In experiments on unstrained ZnSnSb2 (chalcopyrite, I-42d), the band gap is 0.4 eV (298 K). According to HISS, ZnSnSb2 in I-42d (-1.5% uniaxial strain along [100]) has a computed minimum direct band gap of 0.853 eV, an E_strain of 1.171 meV per atom and a uniaxial stress σ (positive in tension) of -0.797 GPa.
At the hybrid DFT (HSE06) level, ordered Mg0.5Cd0.5Te in P-3m1 (remark: doubtful) shows a computed minimum direct band gap of 1.009 eV.
According to GW (G0W0@r2SCAN), NbTaLa2O8 in P2 (shear strain of +0.75% between the [100] and [010] directions) has a computed minimum direct band gap of 5.633 eV.
According to GW (G0W0@r2SCAN), TiZrSe2H2Br2 in R3m has a computed minimum direct band gap of 2.528 eV.
According to BEEF-vdW, Pb4GeS2Se3 in R-3m has a computed minimum direct band gap of 0.419 eV.
At the DFT (LDA) level, PtHf2S2Se4 in Cm shows a computed minimum direct band gap of 0.886 eV.
According to hybrid DFT (HSE06), Pb2TlF5 in I4/mmm (at the lattice parameters of CsPb2F5) has a computed minimum direct band gap of 4.764 eV.
At the revPBE0 level, TlKMg2Cs2Te4 in Cm (shear strain of +1.5% between the [100] and [010] directions) shows a computed minimum direct band gap of 3.365 eV.